PBEsol gives the (10-10) surface of Ag2V3S6Se [P-62m] (9.4 Å film) a work function φ of 4.67 eV.
PBEsol predicts that the (110) surface of Y2CoZn [Fm-3m] (7.2 Å film) has a work function φ of 3.37 eV.
HSE06 predicts that the (001) surface of Ta10Nb [C2/m] (14.2 Å film) has a work function φ of 3.71 eV.
r2SCAN gives Ag5Cu(010) [Cm] (8.5 Å film) a work function φ of 4.13 eV.
r2SCAN gives Ta4GeSi(101) [P4/mcc] (7.9 Å film) a work function φ of 4.06 eV.
r2SCAN predicts that Ag8In(100) [I4/mmm] (13.0 Å film) (remark: doubtful) has a work function φ of 4.12 eV.
PBEsol predicts that a (101) thin film of RuCo4Al5 (about 11 Å thick ({510} on the underlying cubic axes), with Cu for the outermost Al) has a work function φ of 4.45 eV.
r2SCAN predicts that Ga2Al3O8(100) [C2/m] (13.5 Å film) has a work function φ of 7.08 eV.
PBEsol predicts that the (110) surface of Mn2Fe [C2/m] (11.7 Å film) (remark: doubtful) has a work function φ of 4.16 eV.
PBEsol predicts that Ti2Co3Ge(10-10) [P63/mmc] (4.2 Å film) has a work function φ of 4.21 eV.
HSE06 gives Ba3CuIn(110) [C2/m] (8.4 Å film) a work function φ of 2.09 eV.
r2SCAN+SOC predicts that YOs2Si2(100) [I4/mmm] (8.2 Å film) has a work function φ of 4.52 eV.
HSE06 gives the (110) surface of HfTi3Si4 [Pmc21] (8.3 Å film) a work function φ of 3.66 eV.
HSE06 predicts that MnGe2(101) [I4/mcm] (13.2 Å film) has a work function φ of 4.31 eV.
HISS gives the (100) surface of Ti2Ni2Sn [P42/mnm] (10.1 Å film) a work function φ of 3.70 eV.
HSEsol predicts that Ca5Mg4Y(110) [P4/mmm] (8.2 Å film) has a work function φ of 3.06 eV.